We ran r²SCAN ΔSCF on r²SCAN+rVV10 geometries on an O atom (in C5MoO5; bonded to C, and to Ni of the surface; one of 2 alike) of reacted Mo(CO)6 (split into C5MoO5 (on Ni) and CO (on Ni)) on bare Ni(111) slab (coverage 1.20 per nm²) (remark: not checked against measurements; other products may be lower) and found that its O 1s XPS chemical shift (work function of the adsorbate-free surface added) from O bound to C in gas-phase molybdenum hexacarbonyl is -3.88 eV, its initial-state part of the O 1s shift (relative to O bonded to C in gaseous hexacarbonylmolybdenum, after adding the adsorbate-free surface's work function) is -0.75 eV and its final-state (screening) part of the O 1s shift (relative to O bonded to C in gaseous hexacarbonylmolybdenum, after adding the adsorbate-free surface's work function) is -3.13 eV. When the Ca–C complex (Ca_Zr–C_O) in monoclinic ZrO₂ (charge -2, on the O site with 3 Zr at 2.05 to 2.16 Å, atom: O with 2 Zr at 1.98 to 2.11 Å and 1 Ca at 2.22 Å, 2.2 Å from the defect) is calculated with PBEsol ΔSCF on r²SCAN geometries (remark: such values missed their lab check), the O 1s core-level shift relative to the same site in the perfect crystal is -0.77 eV and the ΔEB(O 1s) relative to the perfect-crystal O site average is -1.00 eV. We ran HSE06 ΔSCF on r²SCAN geometries on an O atom (neighbours In at 2.18 Å (which has 5 O), In at 2.26 Å (6 O), In at 2.28 Å (6 O), In at 2.32 Å (5 O); 2.53 Å from the defect) at an O vacancy (charge +2; the missing O was bonded to 4 In; nearest metals In at 2.3 Å, In at 2.4 Å, In at 2.6 Å, In at 2.7 Å and Ga at 3.3 Å) in amorphous indium gallium zinc oxide with an atomic ratio of In:Ga:Zn = 3:2:1 (remark: not checked against measurements; a learned potential made the glass; the structure isn't a minimum in HSE06; without the cell's charged background, about 0.2 eV higher per unit of positive charge) and found that its ΔBE(O 1s) relative to the O mean in the defect-free film is -0.22 eV. We ran HSE06 ΔSCF on an O atom (bonded to 1 Ge at 1.65 Å; 0.0 Å from the defect's centre; 5.1 Å into the amorphous GeO2 from the interface) at an O dangling bond (backed by one Ge) (charge -1; 5.1 Å into the amorphous GeO2 from the interface) in a stack of GeO₂ film on the Ge(001) substrate (remark: atoms' shifts narrowly missed their lab check; one small model of the interface) and found that its O 1s CLS vs. mean BE inside defect-free a-GeO₂ is -4.02 eV. We ran HSE06 ΔSCF on an O atom (bonded to 3 Al at 1.75 to 1.85 Å; 3.1 Å from the defect's centre; 1.9 Å into the amorphous Al2O3 from the interface) at an As dangling bond (backed by two Ga and one As) (charge -1; 0.7 Å into the GaAs from the interface) in a stack of Al₂O₃ on the As-terminated (001) face of GaAs (remark: atoms' shifts narrowly missed their lab check; one small model of the interface) and found that its EB(O 1s, with defect) − EB(O 1s, same atom without defect) is -0.79 eV. When an O atom (bonded to 3 Al at 1.76 to 1.83 Å; 2.5 Å from the defect's centre; 3.3 Å into the amorphous Al2O3 from the electrode's outer plane) at an O vacancy (3.7 Å into the amorphous Al2O3 from the electrode's outer plane) in a stack of Mo(110)/a-Al₂O₃/Mo(110) stack with 6.2 extra O atoms per nm² is calculated with LAK ΔSCF on r²SCAN geometries (remark: atoms' shifts narrowly missed their lab check; one small model of the interface; the stack has a lower, rebuilt form; the shift's zero is unsure by a few tenths of an eV), the O 1s XPS peak shift toward higher binding energy relative to the mean line of defect-free a-Al₂O₃ at 3–5.5 Å from the metal is 0.17 eV. When an O atom (of a hydroxyl; neighbours Zn at 2.03 Å (which has 4 O), Zn at 2.07 Å (5 O), In at 2.35 Å (6 O); H at 0.970 Å; 0.97 Å from the defect) at interstitial H (charge +1; as a hydroxyl; nearest metals In at 2.5 Å, Zn at 2.5 Å, Zn at 2.5 Å, Ga at 2.8 Å and Zn at 3.1 Å) in glassy InGaZnO₄ is calculated with HSE06 ΔSCF on r²SCAN geometries (remark: a learned potential made the glass; without the cell's charged background, about 0.2 eV higher per unit of positive charge), the ΔBE(O 1s) relative to the O mean in the defect-free film is 2.10 eV. When an O atom (bonded to 2 Si at 1.62 to 1.68 Å with an angle of 124°; 2.6 Å from the defect's centre; 1.5 Å into the amorphous SiO2 from the interface) at an O vacancy (charge 0; 1.8 Å into the amorphous SiO2 from the interface) in a stack of SiO₂/Si₀.₇₅Ge₀.₂₅(001) strained to Si is calculated with HSE06 ΔSCF (remark: atoms' shifts narrowly missed their lab check; one small model of the interface; the alloy is an ordered stand-in), the EB(O 1s, with defect) − EB(O 1s, same atom without defect) is -0.32 eV.